Computed values

DFT (PBEsol) run on MoNbCSi (space group P3m1) finished: formation energy = -0.26 eV atom⁻¹
optB88-vdW run on SrCd2Ga2 (space group I4/mmm) (remark: doubtful: it includes the strain energy of another functional's geometry) finished: formation energy = -0.36 eV atom⁻¹
DFT (PBE) run on ferroselite (FeSe₂) (remark: doubtful: it includes the strain energy of another functional's geometry) finished: formation energy = -0.34 eV atom⁻¹ [expt.: formation enthalpy -108.7 kJ/mol, or -0.37553 eV/atom (298 K)]
PET-MAD-S 1.6 (machine-learned potential) run on AlBaGeH (space group P3m1) finished: formation energy = -0.64 eV atom⁻¹
DFT (PBE) run on ZrHfSi₂O₈ (space group I4̄m2) finished: formation energy = -3.16 eV atom⁻¹
PET-OMat-S (machine-learned potential) run on Al₅AgMoW (space group P4/mmm) finished: formation energy = -0.07 eV atom⁻¹
BLYP run on AgRuTa₂ (space group I4/mmm) finished: formation energy = 0.09 eV atom⁻¹
SCAN run on HgCsBr₃ (space group Pm3̄m) finished: formation energy = -1.24 eV atom⁻¹